Calculated properties

ordered ZnS0.2Se0.4Te0.4 in Imm2, -2.4% uniaxial strain along [100] | DFT-r2SCAN | atomic volume 24.0 Å^3/atom
zirconium niobium nitride (ZrNbN2) in P-6m2, +1.5% uniaxial strain along [11-20] | PET-OMat-S (machine-learned potential) | min. optical phonon freq. at Γ (imag. as negative) 153.7 cm^-1
GeSi2 in P3m1, -2.4% biaxial strain in the (11-20) plane, other dimensions held | Tersoff (force field) | min. optical phonon freq. at Γ (imag. as negative) 103.3 cm^-1
titanium aluminum nitride (TiAlN2) in P3m1 | DFT (LDA) | density of states within about 0.4 eV of the Fermi energy 0.363 states/eV per atom | spin polarization ratio near the Fermi energy 0.81 % | maximum local spin moment 0.240 μB
scandium (Sc) in Im-3m | DFT-PBEsol | density of states within about 0.2 eV of the Fermi energy 2.478 states/eV per atom | average vF 2.357 10⁵ m/s
Ti4VCN4 in Immm | LAK | calculated energy band gap 0.00 eV
TiMoCo4 in F-43m | SevenNet-l3i5 (machine-learned potential) | Hill-averaged shear modulus GH 92.46 GPa | Hill-averaged Young's modulus 246.9 GPa | c11 339.8 GPa | c12 204.1 GPa | c44 113.8 GPa | VRH Poisson's ratio 0.335
ordered Zr0.5Hf0.5Cl3 in P-31m | optB88-vdW | atomic volume 25.9 Å^3/atom
HfO2 in Pbcn | r2SCANh | calculated energy band gap 6.23 eV [observed: HfO2 (phase not stated): band gap = 6.0 eV (gate oxide)]
ordered Mg0.25Zn0.75Se in R3m | SevenNet-0 (machine-learned potential) | heat of formation -0.85 eV atom⁻¹
BiSbTe3 in R-3m, R-3m order with 0% unlike pairs | revPBE+D3(BJ) | atomic volume 31.9 Å^3/atom
ordered In0.75Ga0.25As in P-43m | DFT-PBE (remark: doubtful) | empirical Vickers hardness estimate 3.149 GPa | aggregate compressional wave velocity VP 3.869 km/s | transverse sound velocity vt of the polycrystalline aggregate 1.989 km/s | θD from elastic constants 218.1 K
selenium (Se) in P3121, +3% biaxial strain in the (0001) plane, other dimensions held | PBE+D3(BJ) | me* 0.14 m_0
WC-type NbN in P-6m2, on the lattice of WN | MACE-MPA-0 (machine-learned potential) (remark: without LO-TO splitting) | highest Γ-point phonon frequency 676 cm^-1
MnCo7 in Pmm2 | MACE-MPA-0 (machine-learned potential) (remark: without LO-TO splitting) | highest Γ-point phonon frequency 227 cm^-1
1T-SnSe2 in P-3m1, +1% biaxial strain in the (0001) plane | PBEsol+D3(BJ) | energy relative to the unstrained structure 1.595 meV/atom | mean biaxial stress (tension positive) 1.053 GPa
ZnSn3O4 in P4mm | HSE06@PBE | calculated energy band gap 1.81 eV
MgAlCH in P4/mmm | DFT-PBEsol | heat of formation 0.10 eV atom⁻¹
zinc gold aluminum oxide (ZnAuAlO4) in R3m | DFT-PBEsol | lattice parameter along the a axis 3.320 Å | c-axis lattice parameter 24.94 Å | density 7.392 g/cm³ | mean nearest-neighbour (NN) spacing 1.955 Å | min. O–1NN distance 1.874 Å | maximum distance from O to its first-shell neighbors 2.144 Å
ordered In0.75Ga0.25N in P-43m | r2SCAN+rVV10 | calculated energy band gap 0.28 eV
sodium orthovanadate (Na3VO4) in I-42m, at 4 GPa | DFT-PBE | atomic volume 14.3 Å^3/atom
NaCl-type indium phosphide | GFN1-xTB (tight binding) | K0 100 GPa [observed: bulk modulus = 130 GPa (6-coordinate, high-pressure phase)]
potassium titanium selenide (KTiSe2) in R3m | DFT (LDA) | calculated energy band gap 0.00 eV
PrAlSn in I41md, -1.5% biaxial strain in the (001) plane | DFT-PBE | lattice parameter along the a axis 4.393 Å | c-axis lattice parameter 16.17 Å | density 6.101 g/cm³ | mean nearest-neighbour (NN) spacing 2.865 Å | min. Al–1NN distance 2.611 Å | maximum distance from Al to its first-shell neighbors 2.630 Å